First-principles data

Task: estimate the r2SCAN+rVV10 result for a-Si₅₄B₃₄C₁₂ (ρ = 2.315 g/cm³) (remark: a learned potential made the glass; this method failed its lab check; its conductivities tend to be low).
Answer: thermal conductivity (Allen-Feldman, 300 K) 0.809 W/(m·K) and thermal diffusivity coefficient at 300 K 0.412 mm²/s

Task: estimate the r2SCAN+rVV10 result for amorphous P10Se60Te30 (remark: a learned potential made the glass; this method failed its lab check; its conductivities tend to be low).
Answer: thermal conductivity (Allen-Feldman, 300 K) 0.132 W/(m·K) and thermal diffusivity coefficient at 300 K 0.106 mm²/s

Q: What does r2SCAN+rVV10 give for a-Ge₃₈Ga₂₉Se₃₃ (remark: a learned potential made the glass; this method failed its lab check; its conductivities tend to be low)?
A: The thermal conductivity (Allen-Feldman, 300 K) is 0.301 W/(m·K) and the thermal diffusivity coefficient at 300 K is 0.187 mm²/s.

Q: What does r2SCAN+rVV10 give for amorphous Zn46In20Ga17Si17 oxide (remark: a learned potential made the glass; this method failed its lab check; its conductivities tend to be low)?
A: The thermal conductivity (Allen-Feldman, 300 K) is 0.670 W/(m·K) and the thermal diffusivity coefficient at 300 K is 0.273 mm²/s.

Task: estimate the r2SCAN+rVV10 result for a-C₆₀H₄₀ (ρ = 2.467 g/cm³) (remark: a learned potential made the glass; the glass is under strong stress; this method failed its lab check; its conductivities tend to be low).
Answer: thermal conductivity (Allen-Feldman, 300 K) 1.58 W/(m·K) and thermal diffusivity coefficient at 300 K 0.804 mm²/s

Q: What does r2SCAN+rVV10 give for amorphous In20Ge10As6Se64 (remark: a learned potential made the glass; this method failed its lab check; its conductivities tend to be low)?
A: The thermal conductivity (Allen-Feldman, 300 K) is 0.173 W/(m·K) and the thermal diffusivity coefficient at 300 K is 0.125 mm²/s.

Task: estimate the r2SCAN+rVV10 result for amorphous 78.8SnO₂–15.2In₂O₃–6.1Ga₂O₃ (mol%) (remark: a learned potential made the glass; this method failed its lab check; its conductivities tend to be low).
Answer: thermal conductivity (Allen-Feldman, 300 K) 0.818 W/(m·K) and thermal diffusivity coefficient at 300 K 0.329 mm²/s

Task: estimate the r2SCAN+rVV10 result for amorphous 64.8TiO₂–9.9Al₂O₃–19.8ZrO₂–5.5SiO₂ (mol%) (remark: a learned potential made the glass; this method failed its lab check; its conductivities tend to be low).
Answer: thermal conductivity (Allen-Feldman, 300 K) 1.13 W/(m·K) and thermal diffusivity coefficient at 300 K 0.449 mm²/s

Task: estimate the r2SCAN+rVV10 result for amorphous 75In₂O₃–25Ga₂O₃ (mol%) (remark: a learned potential made the glass; this method failed its lab check; its conductivities tend to be low).
Answer: thermal conductivity (Allen-Feldman, 300 K) 0.794 W/(m·K) and thermal diffusivity coefficient at 300 K 0.318 mm²/s

Task: estimate the r2SCAN+rVV10 result for amorphous Ti85Hf15 oxide (remark: a learned potential made the glass; this method failed its lab check; its conductivities tend to be low).
Answer: thermal conductivity (Allen-Feldman, 300 K) 1.09 W/(m·K) and thermal diffusivity coefficient at 300 K 0.416 mm²/s

Task: estimate the r2SCAN+rVV10 result for amorphous 33.1Al₂O₃–17.3Y₂O₃–28.6HfO₂–21.1TiO₂ (mol%) (remark: a learned potential made the glass; this method failed its lab check; its conductivities tend to be low).
Answer: thermal conductivity (Allen-Feldman, 300 K) 0.961 W/(m·K) and thermal diffusivity coefficient at 300 K 0.393 mm²/s

Q: What does r2SCAN+rVV10 give for amorphous 43.1ZnO–31.8SnO₂–22.6ZrO₂–2.6In₂O₃ (mol%) (remark: a learned potential made the glass; this method failed its lab check; its conductivities tend to be low)?
A: The thermal conductivity (Allen-Feldman, 300 K) is 0.873 W/(m·K) and the thermal diffusivity coefficient at 300 K is 0.333 mm²/s.

Q: What does r2SCAN+rVV10 give for amorphous Ge86Ti14 oxide (remark: a learned potential made the glass; this method failed its lab check; its conductivities tend to be low)?
A: The thermal conductivity (Allen-Feldman, 300 K) is 0.593 W/(m·K) and the thermal diffusivity coefficient at 300 K is 0.320 mm²/s.

Task: estimate the r2SCAN+rVV10 result for a-Si₀.₆₁Al₀.₁₅Mg₀.₁₃Zr₀.₁₁O₀.₈₀₆N₀.₆₅₉ (remark: a learned potential made the glass; this method failed its lab check; its conductivities tend to be low).
Answer: thermal conductivity (Allen-Feldman, 300 K) 1.08 W/(m·K) and thermal diffusivity coefficient at 300 K 0.501 mm²/s

Task: estimate the r2SCAN+rVV10 result for amorphous In61Ga39 oxide (remark: a learned potential made the glass; this method failed its lab check; its conductivities tend to be low).
Answer: thermal conductivity (Allen-Feldman, 300 K) 0.803 W/(m·K) and thermal diffusivity coefficient at 300 K 0.317 mm²/s

Q: What does r2SCAN+rVV10 give for amorphous Sn29In28Zn25Ga18 oxide (remark: a learned potential made the glass; this method failed its lab check; its conductivities tend to be low)?
A: The thermal conductivity (Allen-Feldman, 300 K) is 0.798 W/(m·K) and the thermal diffusivity coefficient at 300 K is 0.312 mm²/s.